Formula, Space group, Case, Method, Remark, Result
Sc5IrPt4, #123, "(101) facet, 12.8 Å thick film", DFT (r2SCAN), doubtful, electronic DOS in a window of about ±0.2 eV centered on the Fermi energy 0.483 states/eV per atom
RhZnSn, #216, "(110) facet, 8.6 Å thick film", DFT (r2SCAN), -, electronic DOS in a window of about ±0.2 eV centered on the Fermi energy 0.480 states/eV per atom
SrLaAg2Ge2, #164, -, EV93, -, electronic DOS in a window of about ±0.2 eV centered on the Fermi energy 0.579 states/eV per atom
K2OsBr6, C2/m, "(001) surface, 5.9 Å film", DFT-PBEsol, -, electronic DOS in a window of about ±0.2 eV centered on the Fermi energy 0.586 states/eV per atom; spin polarization near the Fermi level -99.77 %; largest single-site spin moment (m_max) 1.272 μ_B
Co2Sn3, #194, "(0001) facet, 6.3 Å thick film", HISS, doubtful, electronic DOS in a window of about ±0.2 eV centered on the Fermi energy 0.287 states/eV per atom
MgScZr2, #99, "(110) facet, 11.1 Å thick film", MVS, -, electronic DOS in a window of about ±0.2 eV centered on the Fermi energy 1.343 states/eV per atom
WRh3, Pmmn, -, DFT (r2SCAN), -, electronic DOS in a window of about ±0.2 eV centered on the Fermi energy 0.799 states/eV per atom
La3Pd6Zn2Al, -, "(10-10)-oriented film, ~10 Å thick, indexed on the ordered crystal's axes, outermost La replaced by Y", DFT (r2SCAN), "doubtful: the cells may differ in a second way, such as a distortion that only some of them made, so their differences needn't come from the stated change", electronic DOS in a window of about ±0.2 eV centered on the Fermi energy 0.417 states/eV per atom